Calculated properties

UYO₄ [R3̄m] was studied in r2SCAN+U, where its net magnetization equals 0.00 μB per atom. Within HSE06, Mn₂CdI₆ [C2/m] is found to have a calculated smallest direct band-gap energy Eg,dir of 3.30 eV and a calculated Eg^SOC of 3.11 eV. Within r2SCAN shifted to the HSE06 gap, CaAl2Si3O10·2H2O [Cc] is found to have a refractive index in the long-wavelength limit of 1.49, an optical dielectric constant of 2.22, a 589 nm refractive index of 1.50, a Δn (long-wavelength limit) of 0.016, an optical birefringence at 589 nm of 0.017 and an Abbe coefficient of 78. Measurements on CaSi3Al2O10(H2O)2 (metascolecite) find a refractive index of 1.523 (at 589 nm, mean index, partly dehydrated scolecite). In₂MnCsCl₅ [I4/mcm] was studied in r2SCAN+U+rVV10, where its mean combined spin moment of each Mn atom and the polarization it induces equals 5 μB. Fr₂HF₄ [P4/mmm] was studied in HSE06, where its calculated smallest direct band-gap energy Eg,dir equals 4.30 eV and its calculated Eg^SOC equals 4.20 eV. elpasolite ScKRb₂F₆ was studied in r2SCAN shifted to the HSE06 gap, where its refractive index in the long-wavelength limit equals 1.44, its optical dielectric constant equals 2.06, its 589 nm refractive index equals 1.44, its Abbe coefficient equals 89, its energy at which direct absorption first reaches 1 per micrometre equals 8.88 eV and its calculated absorption onset relative to the band gap equals 0.20 eV. CaFe3Si2 [P63/mmc] was studied in r²SCAN, where its net magnetization equals 0.99 μB per atom. CaSrF₅ [P4/mmm] was studied in r²SCAN, where its mean atoms-in-molecules (AIM) charge on Sr equals 1.74 e, its mean atoms-in-molecules (AIM) charge on Ca equals 1.70 e and its mean atoms-in-molecules (AIM) charge on F equals -0.69 e. Within r²SCAN, Ti₈C₄N₃ [C2/m] is found to have a shear modulus of elasticity of 181 GPa, a Young's modulus of 438 GPa, a Poisson's ratio (μ) of 0.21, a density of 5.01 g/cm³, a bulk modulus (K) of 250 GPa and a universal elastic anisotropy index of 0.00. Y6Si2Te3Se [C2/m] was studied in r2SCAN+rVV10, where its L* (CIELAB colour) equals 64, its a* (CIELAB colour) equals 2, its b* value equals 2 and its chroma in the CIE L*a*b* colour space equals 3. Y₇BCl₁₂ [R3̄] was studied in r2SCAN+rVV10, where its DOS at the Fermi level equals 0.27 per eV per atom. Pd₆MnAs [P4/mmm] was studied in r²SCAN, where its elastic constant C11 equals 199 GPa, its elastic constant C12 equals 156 GPa, its elastic constant C13 equals 148 GPa, its elastic constant C33 equals 202 GPa, its elastic constant C44 equals 62.9 GPa and its elastic constant C66 equals 69.0 GPa. BiY₂ [P4/nmm] was studied in r2SCAN+rVV10, where its ⟨ε2^inter⟩ (800–2500 nm) equals 18. RbNaTcBr6 [P-31c] was studied in r2SCAN+rVV10, where its calculated VBM–CBM gap equals 2.02 eV. The 119Sn Mössbauer spectrum of Ti2CuSn [P4/mmm] was studied in r²SCAN, where its Sn isomer shift relative to CaSnO₃ or SnO₂ equals 1.56 mm/s, its quadrupolar splitting for Sn equals 1.00 mm/s, its Vzz(Sn) equals -12.0 ×10²¹ V/m² and its EFG asymmetry parameter η at the Sn site equals 0.00. Within r²SCAN, Na₄BrCl₃ [Pm3̄m] is found to have a V/N of 23.2 Å³ per atom.